Calculated properties

tetragonal ordered Sn0.375Ge0.5Si0.125 (I-42m); r²SCAN+rVV10; formation energy: 0.04 eV/atom
rhombohedral CuFe4Au3O8 (R-3m), temperature: 300, grain: 50; Boltzmann equation in PET-OMat, on a structure that the potential relaxed and DFT didn't; relative contribution of four-phonon processes to the scattering of heat-carrying modes at 300 K, from the Boltzmann transport equation with a machine-learned potential: 11.0 %; phonon mean free path at which the normalized cumulative κL reaches 0.5 (BTE with an MLFF, T = 300 K): 103.3 nm; lattice thermal conductivity κa at 300 K (Boltzmann transport, ML potential): 9.56 W/(m·K); lattice thermal conductivity along the b axis at 300 K from the Boltzmann transport equation with a machine-learning potential: 9.56 W/(m·K); c-axis lattice thermal conductivity at 300 K from the Boltzmann transport equation with a machine-learned potential: 22.72 W/(m·K); orientationally averaged lattice thermal conductivity κ_lat with grain-boundary scattering (d = 50 nm, T = 300 K, ML potential, BTE): 5.55 W/(m·K)
orthorhombic Sr2CaTi3Pd6Sb6 (Fdd2); r²SCAN; formation energy: -0.79 eV/atom
monoclinic PbSn9O20 (P2/m); r²SCAN+rVV10; G: 92 GPa; modulus of elasticity: 240 GPa
Sr2AlIrO6 (Fm-3m); r²SCAN; formation energy: -2.47 eV/atom
orthorhombic TlIn(PO4)F (Pna21); HSE; net magnetic moment μ: 0.00 μB/atom
monoclinic KTl3Cu4O4 (Cm); r²SCAN+U; cell volume per atom: 19.0 Å3/atom
monoclinic Zn2Be11S12 (C2), temperature: 300; r²SCAN; lattice thermal conductivity along the most conductive direction at 300 K (BTE, r2SCAN): 31.92 W/(m·K); direction-averaged phonon thermal conductivity of the isotopically pure crystal at 300 K from the Boltzmann transport equation with r2SCAN: 23.61 W/(m·K); four-phonon contribution to the total scattering rate of heat-carrying phonons at 300 K (BTE, r2SCAN): 9.1 %; κ-weighted median phonon MFP (r2SCAN, BTE, 300 K): 42.2 nm; r2SCAN phonon thermal conductivity in the a direction at 300 K from Boltzmann transport theory: 31.84 W/(m·K); lattice thermal cond. κ_latt ∥ b (T = 300 K, r2SCAN, Boltzmann eq.): 31.02 W/(m·K)